[r2SCAN+rVV10] NaV2HS2 (P4/mmm, no. 123): ρ = 3.32 g/cm^3, E_coh = 4.25 eV atom⁻¹